Simulation summary

Crystal & Space group & Theory & Result & observed \\
\hline
DyWN2 & C2/m & r2SCAN & density 10.30 g/cm³; energy above competing phases 486 meV/atom; states at Fermi level 0.06 per eV per atom & - \\
ScRuSi & P-62m & r2SCAN & density 6.28 g/cm³; energy above competing phases -103 meV/atom; cohesive energy 5.97 eV/atom; states at Fermi level 0.21 per eV per atom & - \\
SnI2 & C2/m & r²SCAN+rVV10 & density 5.38 g/cm³; energy above competing phases -182 meV/atom; cohesive energy 2.64 eV/atom & density 5.28 g/cm³ (monoclinic), cohesive energy 2.27 eV per atom (heats of formation) \\
Na2CaTiS4 & C2 & r²SCAN+rVV10 & density 2.68 g/cm³; cohesive energy 4.43 eV/atom & - \\
TbZnAsO & P4/nmm & r2SCAN & density 7.58 g/cm³; energy above competing phases -45 meV/atom & - \\
Sr2OsN3 & Immm & rev-vdW-DF2 & density 7.04 g/cm³; energy above competing phases -6 meV/atom; states at Fermi level 0.07 per eV per atom & - \\
CuNbCl6 & R-3 & r2SCAN & density 3.39 g/cm³; energy above competing phases 25 meV/atom; cohesive energy 3.53 eV/atom & - \\
LaIr2Al & R-3m & r2SCAN & density 12.48 g/cm³; energy above competing phases 6 meV/atom; cohesive energy 6.36 eV/atom; states at Fermi level 0.41 per eV per atom & - \\
IrI2F2 & Cmmm & rev-vdW-DF2 & density 7.89 g/cm³; energy above competing phases -44 meV/atom; states at Fermi level 0.29 per eV per atom & - \\
Au3HgBi2 & R-3m & r2SCAN & density 14.99 g/cm³; cohesive energy 2.47 eV/atom; states at Fermi level 0.338 per eV per atom & - \\
BaTeO3 & R3m & r2SCAN & density 5.98 g/cm³; energy above competing phases 110 meV/atom; cohesive energy 4.55 eV/atom & - \\
AgI2O5F & Pc & r2SCAN & density 5.11 g/cm³; energy above competing phases 32 meV/atom; cohesive energy 2.72 eV/atom & - \\
NbSeCl & P-3m1 & r²SCAN+D4 & density 5.42 g/cm³; energy above competing phases 30 meV/atom & - \\
AcPtSi3 & I4mm & PBEsol & density 8.96 g/cm³; states at Fermi level 0.27 per eV per atom & - \\
Rb2LiGaF6 & P4/mmm & r2SCAN & density 4.29 g/cm³; energy above competing phases 49 meV/atom; cohesive energy 4.17 eV/atom & - \\
Ac2Zr3O9 & Pmma & r2SCAN & density 6.85 g/cm³; energy above competing phases 29 meV/atom; cohesive energy 7.28 eV/atom & - \\